Computed values

With r2SCAN meta-GGA, we obtain for La2Zn4GaSi3 (P-4m2, No. 115) a size of the Ga NMR quadrupolar coupling C_Q of 40.3 MHz and a highest pure quadrupole resonance frequency of gallium of 20.1 MHz.
With r2SCAN meta-GGA, we obtain for Zr2PdCu2 (P4/mbm) a size of the Pd NMR quadrupolar coupling C_Q of 151 MHz, a highest pure quadrupole resonance frequency of palladium of 45.4 MHz, an EFG V_zz (Cu) of 3.68 ×10²¹ V/m², an asymmetry parameter η of the Cu EFG tensor of 0.18, a size of the Cu NMR quadrupolar coupling C_Q of 19.6 MHz and a highest pure quadrupole resonance frequency of copper of 9.83 MHz.
With r2SCAN meta-GGA, we obtain for TaPd2Au6 (C2/m, No. 12) a size of the Pd NMR quadrupolar coupling C_Q of 78.2 MHz and a highest pure quadrupole resonance frequency of palladium of 22.4 MHz.
With r2SCAN meta-GGA, we obtain for BaCa2Zn (Cmcm) a size of the Ca NMR quadrupolar coupling C_Q of 0.820 MHz, a highest pure quadrupole resonance frequency of calcium of 0.158 MHz, an EFG V_zz (Zn) of 3.04 ×10²¹ V/m², an asymmetry parameter η of the Zn EFG tensor of 0.71, a size of the Zn NMR quadrupolar coupling C_Q of 8.97 MHz and a highest pure quadrupole resonance frequency of zinc of 2.49 MHz.
Calculations on Ta2VSe6 (C2/m) with r2SCAN+rVV10 yield a size of the V NMR quadrupolar coupling C_Q of 3.05 MHz and a highest pure quadrupole resonance frequency of vanadium of 0.630 MHz.
Calculations on La3ScAl2O9 (P-3m1, No. 164) with r2SCAN meta-GGA yield a size of the Al NMR quadrupolar coupling C_Q of 0.414 MHz and a highest pure quadrupole resonance frequency of aluminum of 0.124 MHz.
Calculations on Ba2NbSbO6 (Pmmn, No. 59) with r2SCAN meta-GGA yield a size of the Nb NMR quadrupolar coupling C_Q of 47.6 MHz, a highest pure quadrupole resonance frequency of niobium of 7.49 MHz, an EFG V_zz (Sb) of -30.2 ×10²¹ V/m², an asymmetry parameter η of the Sb EFG tensor of 0.54, a size of the Sb NMR quadrupolar coupling C_Q of 397 MHz and a highest pure quadrupole resonance frequency of antimony of 113 MHz.
With r2SCAN meta-GGA, we obtain for Cs2H2As2O7 (C2/c, No. 15) a size of the H NMR quadrupolar coupling C_Q of 0.146 MHz, a highest pure quadrupole resonance frequency of hydrogen of 0.117 MHz, an EFG V_zz (As) of -13.5 ×10²¹ V/m², an asymmetry parameter η of the As EFG tensor of 0.98, a size of the As NMR quadrupolar coupling C_Q of 102 MHz and a highest pure quadrupole resonance frequency of arsenic of 58.5 MHz.